First-principles data

| formula | case | functional | remark | result |
|---|---|---|---|---|
| low-density amorphous InGaZnO4 (5.53 g/cm³) | O atom (of a hydroxyl; neighbours Zn at 2.05 Å (which has 5 O), In at 2.22 Å (6 O), In at 2.25 Å (6 O); H at 0.967 Å; 0.97 Å from the defect) at interstitial H (charge +1; as a hydroxyl; nearest metals Zn at 2.6 Å, In at 2.7 Å, In at 2.8 Å, Ga at 3.2 Å and Ga at 3.2 Å), 1 eV broadening, energy scale calibrated to ZnO's measured peak | LAK with a full core hole on r2SCAN geometries | not checked against measurements; a learned potential made the glass; includes a lasting rearrangement of the glass | O K-edge absorption intensity at the top of peak 1 of 4 (as a cross section) 1.18 Mb; O K-edge XAS intensity at the top of peak 2 of 4 (as a cross section) 0.99 Mb; O K-edge XAS peak height (absolute cross section, 3rd of 4 peaks) 0.99 Mb; σ_peak (O K-edge, peak 4 of 4) 0.45 Mb |
| amorphous ternary oxide containing indium and gallium in a mole ratio of 2 to 1 | O atom (neighbours Ga at 1.83 Å (which has 4 O), Ga at 1.96 Å (6 O), In at 2.16 Å (6 O)), defect-free, quenched sample 2, 1 eV broadening, energy scale calibrated to ZnO's measured peak | LAK with a full core hole on r2SCAN geometries | not checked against measurements; a learned potential made the glass | O K-edge absorption intensity at the top of peak 1 of 3 (as a cross section) 1.24 Mb; O K-edge XAS intensity at the top of peak 2 of 3 (as a cross section) 0.76 Mb; O K-edge XAS peak height (absolute cross section, 3rd of 3 peaks) 0.70 Mb |